Computed values

Calculations on tetragonal Ta2W3 [P4/mmm] with PET-OMAD-S (machine-learned potential) yield a frequency of the lowest Γ-point optical mode (negative values denote imaginary frequencies) of 43.27 cm^-1.
With PBEsol, we obtain for orthorhombic Ag2SSe2Sn [Cmc2_1] a frequency of the lowest Γ-point optical mode (negative values denote imaginary frequencies) of 25.93 cm^-1.
Calculations on trigonal cesium hexachlorostannate(IV) (Cs2SnCl6) [P-3m1] with PET-MAD-S 1.6+D3(BJ) (machine-learned potential) yield a frequency of the lowest Γ-point optical mode (negative values denote imaginary frequencies) of 47.02 cm^-1.
Calculations on SrCaSn [F-43m] with PBEsol yield a frequency of the lowest Γ-point optical mode (negative values denote imaginary frequencies) of 119.5 cm^-1.
Calculations on hexagonal Co4TaW [P6_3mc] with EAM (force field) yield a frequency of the lowest Γ-point optical mode (negative values denote imaginary frequencies) of 56.45 cm^-1.
Calculations on AuGaBrI3 [P1] with r2SCAN+D3(BJ) yield a frequency of the lowest Γ-point optical mode (negative values denote imaginary frequencies) of 15.05 cm^-1.
With PBEsol, we obtain for Rh3Al4 [R-3m] a frequency of the lowest Γ-point optical mode (negative values denote imaginary frequencies) of 120.8 cm^-1.
With PBEsol, we obtain for monoclinic Au4InPd [C2/m] a frequency of the lowest Γ-point optical mode (negative values denote imaginary frequencies) of 63.55 cm^-1.
Calculations on monoclinic Fe3Ni2Pt4 [C2/m] with EAM (force field) yield a frequency of the lowest Γ-point optical mode (negative values denote imaginary frequencies) of 56.71 cm^-1.
With PBEsol, we obtain for tetragonal CrKNa2O4 [I-42m] a frequency of the lowest Γ-point optical mode (negative values denote imaginary frequencies) of 108.9 cm^-1.
With MACE-MPA-0 (machine-learned potential), we obtain for monoclinic Au2Ca4Sr [P2_1/m] a frequency of the lowest Γ-point optical mode (negative values denote imaginary frequencies) of 16.20 cm^-1.
Calculations on orthorhombic AuCu3 [Pmmm] with EAM (force field) yield a frequency of the lowest Γ-point optical mode (negative values denote imaginary frequencies) of 92.54 cm^-1.
With PET-MAD-S 1.6 (machine-learned potential), we obtain for tetragonal La4ScY4 [I4/mmm] a frequency of the lowest Γ-point optical mode (negative values denote imaginary frequencies) of 51.06 cm^-1.
With PBEsol, we obtain for MgZrZn2 [P4/mmm] a frequency of the lowest Γ-point optical mode (negative values denote imaginary frequencies) of 129.1 cm^-1.
Calculations on orthorhombic NiPt6Zn2 [Fmmm] with PBEsol yield a frequency of the lowest Γ-point optical mode (negative values denote imaginary frequencies) of 91.26 cm^-1.
With EAM (force field), we obtain for orthorhombic Ni7Pt3 [Pmm2] a frequency of the lowest Γ-point optical mode (negative values denote imaginary frequencies) of 41.92 cm^-1.
Calculations on Rb2AgCl7 [C2/m] with PBEsol yield a frequency of the lowest Γ-point optical mode (negative values denote imaginary frequencies) of 43.16 cm^-1.
Calculations on La5Ga4Al [P4/mmm] with PBEsol yield a frequency of the lowest Γ-point optical mode (negative values denote imaginary frequencies) of 44.13 cm^-1.
With PET-MAD-S 1.6 (machine-learned potential), we obtain for tetragonal PtSi2Ti2 [P4/mbm] a frequency of the lowest Γ-point optical mode (negative values denote imaginary frequencies) of 70.98 cm^-1.
Calculations on rhombohedral MgZr3 [R-3m] with PBEsol yield a frequency of the lowest Γ-point optical mode (negative values denote imaginary frequencies) of 65.92 cm^-1.
Calculations on monoclinic AuCu8Ni2 [C2/m] with PBEsol yield a frequency of the lowest Γ-point optical mode (negative values denote imaginary frequencies) of 100.8 cm^-1.
Calculations on orthorhombic As4In5P [Imm2] with SevenNet-0 (machine-learned potential) yield a frequency of the lowest Γ-point optical mode (negative values denote imaginary frequencies) of 44.31 cm^-1.
Calculations on Mn5Co [Cmmm] with SevenNet-l3i5 (machine-learned potential) yield a frequency of the lowest Γ-point optical mode (negative values denote imaginary frequencies) of 190.9 cm^-1.
Calculations on MgZrRh [Pnma] with PET-MAD-S 1.6 (machine-learned potential) yield a frequency of the lowest Γ-point optical mode (negative values denote imaginary frequencies) of 71.14 cm^-1.